DFT results

r2SCAN+rVV10 run on bare Ru(0001) surface, band of the symmetric Ru-C stretch of CH3 bonded to three Ru (2 modes per cell) at the reacting site before the step AlMe2* → AlMe* + Me* (earlier: AlMe3 monomer dissociates at its bond to Me), 1.0 nm² surface cell (remark: not checked against measurements; one Me had left the Al atom beforehand, which the equation doesn't show; other bonds also changed, which the equation doesn't show) finished: IR band intensity per simulation cell (electric field along the surface normal) = 0.5 km/mol
rev-vdW-DF2 run on clean θ-TaN(0001) (Ta-terminated), ordered monolayer of the carboxylic acid C19H38O2 (R-COOH → RCOO* + ½ H2, R = octadecyl), 2-molecule cell, 3.84 molecules/nm² (remark: a carboxylate has bent over, and binds through its carbon too; a packing with broken molecules is lower, so the layer may not last) finished: total number of gauche linkages in the tails = 0 per cell, average number of molecule–surface bonds = 9 per molecule, average O(molecule)–Ta(surface) bond distance = 2.28 angstrom, average C(molecule)–Ta(surface) bond distance = 2.47 angstrom
r2SCAN run on (Ba, W) co-doped monoclinic HfO2 (P21/c) with 3.12% Ba and 3.12% W on the cation sites, zero stress, one Hf30BaWO64 special quasirandom structure (SQS) (remark: not checked against measurements) finished: total energy difference with respect to the polar Pca2_1 polymorph = -46.1 meV per formula unit
r2SCAN+rVV10 run on clean GaN(10-10), band of the O-H stretch of weakly hydrogen-bonded OH bonded to Ga (one mode per cell) at the reacting site after the step H2O(g) → OH* + H* (at two bonded surface atoms (bare Ga and bare N)), 1.3 nm² cell (remark: the product may have lower forms; rough for a hydrogen-bonded group) finished: anharmonic wavenumber ν̃_anh (Morse approximation) = 3562 cm⁻¹
optB86b-vdW on r2SCAN geometries run on AuAl2 in Fm-3m, Cd on Au's site (remark: not checked against measurements) finished: solution energy of Cd relative to bulk Cd and bulk Au = 2.13 eV
r2SCAN+rVV10 on rev-vdW-DF2 geometries run on pristine Ti(0001), ordered monolayer of the phosphonic acid C10H6F17O3P (R-PO(OH)2 → RPO3H* + ½ H2, R = 1H,1H,2H,2H-perfluorodecyl) (remark: not checked against measurements; r2SCAN+rVV10's magnetism here may be an artefact; a small difference, which magnifies errors; at one density or more, a packing that reacted further is lower, so the layer may not last; at one density or more, without spin, though the layer may be magnetic) finished: differential reaction energy per molecule from 2.25 to 2.69 molecules/nm² (negative = favorable) = -5.2 eV
r2SCAN run on amorphous oxide of In and Ga in the atomic ratio 1:2, Ga atom (bonded to 4 O; 2.43 Å from the defect) at interstitial H (charge -1; as a hydroxyl; nearest metals Ga at 2.4 Å, Ga at 2.5 Å, Ga at 2.7 Å, Ga at 2.8 Å and In at 3.2 Å) (remark: not checked against measurements; a learned potential made the glass; it may ionize in a larger cell; metals trap two of the electrons, and in HSE06 such forms are almost never as stable as charge +1; without the cell's charged background, about 0.2 eV higher per unit of positive charge; with the core hole its sign may differ) finished: initial-state Ga 1s core-level shift (CLS) from the mean Ga binding energy in the defect-free film = -0.10 eV, Ga 1s binding energy shift in the initial-state approximation, relative to the same atom without the defect = -0.27 eV
PBE0-D3(BJ)//ωB97X-D3(BJ) run on the reactant complex of the gas-phase abstraction Si(CH3)4 + O → Si(CH2)(CH3)3 + OH, triplet (remark: not checked against measurements) finished: enthalpy relative to the separated reactants at 298 K = -2.5 kJ/mol